First-principles data

| compound | system | theory | remark | mean effective coordination number of Be | mean bond length of Be [Å] | mean Bader charge of Be [e] | shortest distance from Be to O vacancy [Å] | mean change in the bond vectors far from the dopants [Å] |
|---|---|---|---|---|---|---|---|---|
| isolated slab with 6 metal-atom layers built from bulk ferroelectric Pca21 ZrO2 in the (100) orientation | clean 1×2 slab, polar direction c, 1 V_O and 1 substitutional Be on Zr sites per 51 Å² cell, dopants in cation layer 1 (surface) | r2SCAN+rVV10 | not checked against measurements | 3.3 | 1.638 | 1.74 | 3.21 | 0.01 |